Computed values

r2SCAN predicts that shandite-type Pd3Tl2S2 has a magnetic moment of 0.0 μB per atom.

r2SCAN gives USn3 (space group Pm-3m, No. 221) a magnetic moment of 0.0 μB per atom.

r²SCAN+U gives MnCrTi(PO4)3 (space group R3c, No. 161) (remark: the magnetic order is undecided) a magnetic moment of 0.1 μB per atom.

r2SCAN predicts that SrAg6Sn2 (space group P4/mmm, No. 123) has a magnetic moment of 0.0 μB per atom.

r2SCAN predicts that GdAgTe2 (space group P-42_1m, No. 113) has a magnetic moment of 0.0 μB per atom.

r²SCAN+rVV10 predicts that SiS2 (space group P42/nmc) has a magnetic moment of 0.0 μB per atom.

r2SCAN gives Bi2RuO6 (space group P4_2/mnm, No. 136) a magnetic moment of 0.0 μB per atom.

r²SCAN+rVV10 gives Ag2BeSiS4 (space group I-4, No. 82) a magnetic moment of 0.0 μB per atom.

r2SCAN predicts that CuInSiTe4 (space group I-4) has a magnetic moment of 0.0 μB per atom.

rev-vdW-DF2 predicts that CuPS (space group Pnma, No. 62) has a magnetic moment of 0.0 μB per atom.

r²SCANh predicts that ZnHfN2 (space group P3m1, No. 156) has a magnetic moment of 0.0 μB per atom.

r2SCAN gives Lu2TeO6 (space group P4_2/mnm, No. 136) a magnetic moment of 0.0 μB per atom.

r²SCAN+U+rVV10 gives wolframite-type MnMoO4 (space group P2/c, No. 13) a magnetic moment of 0.0 μB per atom.

r²SCAN+rVV10 predicts that In3AlSb4 (space group I-42m) has a magnetic moment of 0.0 μB per atom.

r2SCAN gives Sr2La2O5 (space group C2/m, No. 12) a magnetic moment of 0.0 μB per atom.

r2SCAN predicts that pyrochlore Bi2Sn2O7 (space group Fd-3m) has a magnetic moment of 0.0 μB per atom.

r2SCAN predicts that Mn2Fe3Al4 (space group P1, No. 1) has a magnetic moment of 0.0 μB per atom.

r²SCAN+rVV10 predicts that MgZr5N6 (space group P-3m1, No. 164) has a magnetic moment of 0.0 μB per atom.

r2SCAN gives Sc2Pt4GaGe (space group P4/mmm, No. 123) a magnetic moment of 0.0 μB per atom.

r2SCAN predicts that Ba3InN (space group Amm2, No. 38) has a magnetic moment of 0.0 μB per atom.

r2SCAN gives Zr6C2N (space group C2/m, No. 12) a magnetic moment of 0.0 μB per atom.

r²SCAN+rVV10 predicts that Y5CuTe4 (space group C2/m, No. 12) has a magnetic moment of 0.0 μB per atom.

r2SCAN predicts that LiSrTa2O6F (space group Imma, No. 74) has a magnetic moment of 0.0 μB per atom.

rev-vdW-DF2 predicts that Th2Rh2Cd (space group P4/mbm) has a magnetic moment of 0.0 μB per atom.

r2SCAN predicts that ScCuSi (space group P-62m, No. 189) has a magnetic moment of 0.0 μB per atom.

HSE06 gives ZnGaON (space group Pmc2_1, No. 26) a magnetic moment of 0.0 μB per atom.

r²SCAN+rVV10 predicts that AgBSe2 (space group I-42d, No. 122) has a magnetic moment of 0.0 μB per atom.

r2SCAN predicts that Sc4Pd2In5 (space group Pbam, No. 55) has a magnetic moment of 0.0 μB per atom.

r2SCAN gives Zn3BeSe4 (space group P-43m, No. 215) a magnetic moment of 0.0 μB per atom.

r²SCAN+rVV10 predicts that Au2S3 (space group C2) has a magnetic moment of 0.0 μB per atom.

r²SCAN+rVV10 gives Mn (space group Im-3m, No. 229) a magnetic moment of 0.0 μB per atom.

r2SCAN predicts that Li2IrGa (space group F-43m, No. 216) has a magnetic moment of 0.0 μB per atom.